Simulation summary

rhombohedral CuGePS [R3m] was studied in Boltzmann equation in r²SCAN+rVV10, where its ratio of coherence conductivity κ_c to total lattice thermal conductivity κ_L at 300 K (BTE with the r2SCAN functional) equals 0.00 % and its r2SCAN Boltzmann-equation mean phonon linewidth relative to frequency at 300 K equals 1.10 %.

rhombohedral Lu4Ba3O9 [R3] was studied in Boltzmann equation in r²SCAN, where its ratio of coherence conductivity κ_c to total lattice thermal conductivity κ_L at 300 K (BTE with the r2SCAN functional) equals 33.68 %, its ratio of the largest to the smallest principal lattice thermal conductivity at 300 K calculated with r2SCAN equals 1.1, its r2SCAN phonon thermal conductivity κ_ph in the direction of poorest heat conduction at 300 K equals 1.48 W m-1 K-1, its average frequency-normalised phonon broadening at 300 K at the r2SCAN level equals 5.9 % and its BTE-calculated mean phonon thermal conductivity κ_ph at 300 K using the r²SCAN functional equals 1.53 W m-1 K-1.

Within Boltzmann equation in r²SCAN+rVV10, tetragonal thallium indium selenide [I4/mcm] is found to have a ratio of coherence conductivity κ_c to total lattice thermal conductivity κ_L at 300 K (BTE with the r2SCAN functional) of 11.00 %, a κ_L,max/κ_L,min at 300 K (r2SCAN, BTE) of 3.75, a lattice contribution to the thermal conductivity along the least conducting axis at 300 K, calculated by solving the BTE with the r²SCAN functional of 0.40 W m-1 K-1, a r2SCAN Boltzmann-equation mean phonon linewidth relative to frequency at 300 K of 6.00 % and a BTE-calculated mean phonon thermal conductivity κ_ph at 300 K using the r²SCAN functional of 0.76 W m-1 K-1.

monoclinic Al2Ca3P4 [C2/c] was studied in Boltzmann equation in r²SCAN+rVV10, where its ratio of coherence conductivity κ_c to total lattice thermal conductivity κ_L at 300 K (BTE with the r2SCAN functional) equals 10.71 %, its κ_L,max/κ_L,min at 300 K (r2SCAN, BTE) equals 1.40, its lattice contribution to the thermal conductivity along the least conducting axis at 300 K, calculated by solving the BTE with the r²SCAN functional equals 2.56 W m-1 K-1, its r2SCAN Boltzmann-equation mean phonon linewidth relative to frequency at 300 K equals 1.62 % and its BTE-calculated mean phonon thermal conductivity κ_ph at 300 K using the r²SCAN functional equals 3.13 W m-1 K-1.

orthorhombic PbAl2O4 (lead aluminate) [Ama2] was studied in Boltzmann equation in r²SCAN, where its ratio of coherence conductivity κ_c to total lattice thermal conductivity κ_L at 300 K (BTE with the r2SCAN functional) equals 16.73 %, its κ_L,max/κ_L,min at 300 K (r2SCAN, BTE) equals 1.50, its lattice contribution to the thermal conductivity along the least conducting axis at 300 K, calculated by solving the BTE with the r²SCAN functional equals 1.83 W m-1 K-1, its average frequency-normalised phonon broadening at 300 K at the r2SCAN level equals 2.8 % and its mean phonon thermal conductivity at 300 K calculated with the r2SCAN functional equals 2.21 W m-1 K-1.

rocksalt gallium mononitride was studied in Boltzmann equation in r²SCAN, where its ratio of coherence conductivity κ_c to total lattice thermal conductivity κ_L at 300 K (BTE with the r2SCAN functional) equals 5.34 %, its κ_L,max/κ_L,min at 300 K (r2SCAN, BTE) equals 1.00, its lattice contribution to the thermal conductivity along the least conducting axis at 300 K, calculated by solving the BTE with the r²SCAN functional equals 10.84 W m-1 K-1, its r2SCAN Boltzmann-equation mean phonon linewidth relative to frequency at 300 K equals 5.94 %, its BTE-calculated mean phonon thermal conductivity κ_ph at 300 K using the r²SCAN functional equals 10.84 W m-1 K-1 and its average lattice thermal conductivity at 300 K for a grain size of 50 nm (r2SCAN) equals 6.4 W m-1 K-1. Experiment gives GaN (hexagonal, P63mc) a thermal conductivity of 210 W/(m K).

Within Boltzmann equation in r²SCAN+rVV10, silver indium ditelluride chalcopyrite is found to have a ratio of coherence conductivity κ_c to total lattice thermal conductivity κ_L at 300 K (BTE with the r2SCAN functional) of 5.93 %, a κ_L,max/κ_L,min at 300 K (r2SCAN, BTE) of 1.11, a lattice contribution to the thermal conductivity along the least conducting axis at 300 K, calculated by solving the BTE with the r²SCAN functional of 1.50 W m-1 K-1, a r2SCAN Boltzmann-equation mean phonon linewidth relative to frequency at 300 K of 5.00 % and an average lattice thermal conductivity at 300 K (r2SCAN+rVV10) of 1.56 W m-1 K-1. In experiments on AgInTe2 (I-42d), the thermal conductivity is 0.015 W/(cm K), or 1.5 W/(m K) (chalcopyrite).

GdScO3 [Pnma] was studied in Boltzmann equation in r²SCAN, where its ratio of coherence conductivity κ_c to total lattice thermal conductivity κ_L at 300 K (BTE with the r2SCAN functional) equals 10.83 % and its average frequency-normalised phonon broadening at 300 K at the r2SCAN level equals 2.9 %.